Compound  Symmetry  Case  Theory  Remark  Defect formation energy [eV]
Cu8 Hf1 In3  P1  neutral indium-on-copper antisite defect (site 2 of 4), 36-atom cell, from the pure elements  DFT (PBEsol)  -  1.33
HfZrTi4N6  P3m1  neutral N vacancy (site 5 of 6), 48-atom cell, from the pure elements  r2SCAN meta-GGA  -  3.02
Ca1 Zn2  P6<sub>3</sub>/mmc  neutral zinc vacancy (12-fold site), 36-atom cell, Zn-rich  PET-OMAD-S (machine-learned potential)  -  1.11
Cl1 O4 Sb3  P2/c  neutral hydrogen in an interstitial position, 32-atom cell, from the pure elements  r2SCAN meta-GGA  doubtful: a missing or small moment may come from starting with too little spin, or none  1.60